According to HSE06, a neutral Pt vacancy (site 3 of 4) in Hf2Pt9Ga in P4/mmm (24-atom cell) has a N(E) within ~0.4 eV of E_F of 0.327 states/eV per atom. At the PBEsol level, tetragonal BaSe2S in P-42_1m shows an E_form of -1.07 eV per atom. At the r2SCAN+SOC level, monoclinic LaZrTe3 in C2/m (remark: doubtful: it includes the strain energy of another functional's geometry) shows an E_form of -1.40 eV per atom. According to PBEsol, orthorhombic Ba3CaMg in Cmcm (remark: without LO-TO splitting) has a highest phonon wavenumber at q = 0 (without LO–TO splitting) of 138 1/cm. At the PBEsol level, tetragonal CaYS2 in P4/mmm shows a K_0 of 83 GPa. According to PBEsol, tetragonal SrCaMg2Co2Ga4 in P4/mmm has a N(E) within ~0.4 eV of E_F of 0.595 states/eV per atom, a spin polarization near E_F of 1.38 % and a maximum atom-resolved spin moment of 0.183 μ_B. At the r2SCAN+rVV10 level, the orthorhombic SrCuCo2F8(100) surface in Cmmm (10.2-Å-thick slab) shows a maximum atom-resolved spin moment of 2.729 μ_B. At the HISS+SOC level, the monoclinic YMoN3(110) surface in P2_1/m (8.9-Å-thick slab) shows an E_vac − E_VBM of 6.38 eV. At the r2SCAN+SOC level, the tetragonal TiTa2Ru4Al(110) surface in P4/mmm (6.6-Å-thick slab) shows a work function φ of 4.73 eV. According to r2SCAN+rVV10, W (tungsten) has a N(E) within ~0.4 eV of E_F of 0.473 states/eV per atom. At the PBEsol level, the tetragonal Ru4IrNiAl4(110) surface in P4mm (6.2-Å-thick slab) shows a surface energy per unit area of 2.48 J/m^2. At the PBEsol level, Al substituting for In in Hf2Nb2In in I4/mmm (1 in 5) shows a substitution energy of -0.09 eV. At the PBEsol level, a neutral Li interstitial in HfZr3O8 in I-42m (24-atom cell) shows a net spin magnetization integrated over the cell of 0.999 μ_B and a maximum atom-resolved spin moment of 0.135 μ_B. According to MACE-MPA-0 (machine-learned potential), orthorhombic ordered Sn0.75Ge0.25O2 in Immm has an E_form of -1.79 eV per atom. According to PET-OMat-S (machine-learned potential), hexagonal Ca2Pd6Sb3 in P-62m has a C44 of 22.12 GPa, a VRH Poisson's ratio of 0.408, a polycrystalline P-wave velocity of 3.573 km s⁻¹, a transverse acoustic velocity v_T in polycrystalline form of 1.410 km s⁻¹ and a θ_D from the mean sound velocity of 171.2 K. According to r²SCAN, the orthorhombic WRhPt(110) surface in Imm2 (8.9-Å-thick slab) has a calculated E_g of 0.00 eV. At the HSE06 level, an atomically thin sheet of MoSeTe shows a calculated widest DOS gap near the Fermi level E_F of 1.718 eV and a calculated E_LUMO − E_HOMO of 1.718 eV. According to r²SCAN, Sc4SnSbTe2 in P2/m has a N(E) within ~0.4 eV of E_F of 0.364 states/eV per atom. At the PBEsol level, a substitutional Sb impurity at the Pb site (site 7 of 9) in trigonal Pb5Ge3O11 (lead germanate) in P3 (substituted fraction x = 1/15) (remark: doubtful) shows a net spin magnetization integrated over the cell of 0.500 μ_B and a maximum atom-resolved spin moment of 0.006 μ_B. According to LAK, the cubic KBaSb(110) surface in F-43m (17.3-Å-thick slab) has an electron affinity of 2.14 eV. According to LDA, monoclinic Al2Ga4SeS5 in Cm has a hole conductivity effective mass (directional harmonic mean) of 0.501 m0. According to PBEsol, the monoclinic SrAgVTe3(010) surface in P2_1/m (6.3-Å-thick slab) has a work function φ of 3.72 eV. At the OFR2 level, a neutral As vacancy (next to 4 Ga) in monoclinic InGa3N2As2 in Pm (32-atom supercell, referenced to the pure elements) (remark: doubtful: it includes the strain energy of another functional's geometry) shows a defect formation energy of 1.15 eV. According to r²SCAN, a neutral O self-interstitial in tetragonal LiSr2AgO4 in P4/mmm (32-site supercell) has a calculated widest DOS gap near the Fermi level E_F of 1.146 eV and a calculated E_LUMO − E_HOMO of 1.146 eV.